CsCu3Se2 (P-3m1, no. 164)
functional: HSE
computed lowest direct bandgap: 2.52 eV

RbSrCl3 (R-3)
functional: r2SCAN+rVV10
computed lowest direct bandgap: 5.83 eV

B2 CsAu
functional: HSE
computed lowest direct bandgap: 1.82 eV

Li3LuBi2 (I-42d)
functional: HSE
computed lowest direct bandgap: 1.77 eV

BaHfCl6 (P-31c)
functional: HSE
computed lowest direct bandgap: 5.59 eV

ordered AlAs0.25P0.75 (Pm, no. 6)
functional: HSEsol
computed lowest direct bandgap: 2.39 eV
density ρ: 2.75 g/cm^3
energy above the lowest-energy combination of other phases: 9 meV atom⁻¹

Cs2Ta4O11 (P-3m1, no. 164)
functional: r²SCAN
computed lowest direct bandgap: 3.30 eV

KZnAlAs2 (P3m1)
functional: HSE
computed lowest direct bandgap: 1.33 eV

ordered ThBr0.5Cl3.5 (Imm2, no. 44)
functional: HSE
computed lowest direct bandgap: 2.56 eV

HfSnCl6 (P-31c, no. 163)
functional: HSE
computed lowest direct bandgap: 3.42 eV

CaHF (P4/nmm, no. 129)
functional: HSE
computed lowest direct bandgap: 3.81 eV

CsHgCl (P63/mmc, no. 194)
functional: HSE
computed lowest direct bandgap: 2.71 eV

HS2O4Cl3 (P-1, no. 2)
functional: r2SCAN+rVV10
computed lowest direct bandgap: 2.71 eV

Cs2TlAgF6 (Fm-3m, no. 225)
functional: HSE
computed lowest direct bandgap: 2.39 eV

epsilon-Bi2O3 (Pccn)
functional: HSE
computed lowest direct bandgap: 3.27 eV
experiment: Bi2O3 (β, tetragonal, P-421c): band gap = 2.58 eV

MnTaO4 (Pc)
functional: GGA-PBE
computed lowest direct bandgap: 0.41 eV